DFT results

We ran ωB97M-V/SMD//B3LYP-D4 with no outer waters on [Ti(C2O4)(OH)(H2O)3]+ in aqueous media (distorted octahedral, singlet, ligand bound by 2 carboxyl O; ligand, in any protonation state: oxalate) and found that its energy of the highest occupied molecular orbital is -10.559 eV, its ε_LUMO (orbital may be diffuse) is -0.950 eV, its gas-to-solution transfer energy (continuum solvent model) is -477.8 kJ/mol and its μ (center-of-mass origin) is 24.72 D.
We ran RPBE on r²SCAN+rVV10 geometries on single Ga atom on S-deficient freestanding monolayer 1H-MoS2, one S atom removed from the top surface (remark: the same calculation in r2SCAN+rVV10 missed its lab check) and found that its E_ads at the most favorable site, referenced to the isolated atom, positive for binding is 1.84 eV, its relative energy of the permeation transition state (reference: isolated atom) is 3.43 eV, its most favorable site energy, adatom on the perfect sheet as reference is -1.09 eV and its energy difference between the penetration transition state and an adatom on the pristine sheet, positive if the transition state is higher is 4.19 eV.
When a Cl atom (bonded to Al, and to Ir of the surface) of intact adsorbed AlMe2Cl on adsorbate-free Ir(111) (at a coverage of 0.98/nm²) is calculated with r²SCAN on r²SCAN+rVV10 geometries (remark: partly dissociated, with a bond stretched by over 18%), the ground-state partial charge on Cl from Bader analysis is -0.65 e, the Cl Bader charge (core-hole state, incl. hole charge) is -0.07 e and the adsorbate's uptake of Bader electrons in response to core ionisation (overstates the charge transfer) is 0.51.
When gaseous Co(NMe2) (name: (dimethylamido)cobalt) is calculated with ωB97M-V without VV10//ωB97X-D3(BJ) (remark: a ground state's spin is unsure; spin-contaminated), the dipole moment is 2.10 D.
We ran HSE06 on r²SCAN+rVV10 geometries on polar orthorhombic (Pca21) ZrO2 with Ga on 12.5% of the cation sites and Ta on 12.5% of the cation sites (stress-free, one quasi-random Zr24Ga4Ta4O64 cell, uniform polarization reversal through the tetragonal structure) (remark: not checked against measurements; the reversed state isn't stable) and found that its activation energy to reach the tetragonal phase is 1.1 meV per formula unit.
We ran r2SCAN meta-GGA on Sc-substituted GaN in the layered hexagonal phase, kept flat, with Sc at 50% cation-site occupancy (stress-free, Ga24Sc24N48 SQS supercell, one configuration) (remark: not checked against measurements) and found that its ΔE vs. wurtzite (B4) is 90.6 meV per formula unit.
When substitutional F at the O site in low-density amorphous InGaZnO4 (ρ = 5.24 g/cm³) (O site, d(O–Ga) = 1.81, 1.85 Å and d(O–Zn) = 2.01 Å in the pristine structure, E_F = E_CBM, chemical potentials from ½F2 and ½O2) is calculated with HISS (remark: a learned potential made the glass; not checked against measurements; one site in one model; may include the glass's own relaxation), the energy of formation for charge state +1 is 0.10 eV.
We ran transition-state theory with Eckart tunneling on ωB97M-V//ωB97X-D3(BJ) on the gas-phase reaction SiCl3(CH2CH2CH3) + Si(NH2)4 → Si(NH2)3(NHSiCl2(CH2CH2CH3)) + HCl (second reactant: a molecular model of an amino group; surface modeled: silicon nitride) (remark: not checked against measurements) and found that its log10 rate constant (cm3 molecule-1 s-1, 100 °C, high-P limit) is -19.5, its log10 rate constant (cm3 molecule-1 s-1, 200 °C, high-P limit) is -18.7, its log10 rate constant (cm3 molecule-1 s-1, 300 °C, high-P limit) is -18.2 and its log10 rate constant (cm3 molecule-1 s-1, 400 °C, high-P limit) is -17.9.